DFT results

Q: What does r2SCAN on HSE06 geometries give for the Al<sub>Zr</sub>-N<sub>O</sub> associate in monoclinic ZrO<sub>2</sub> in P2<sub>1</sub>/c (charge +1, spin 1/2, on the O site with 3 Zr at a mean 2.09 Å, about C1 symmetry, nucleus: Zr with 7 O at 2.01 to 2.36 Å, 3.28 Å from the atom with the most spin) (remark: this charge is never the stable one)?
A: The C<sub>Q</sub>(⁹¹Zr) is 34.0 MHz and the atomic spin population (Voronoi partitioning) is 0.010 electrons.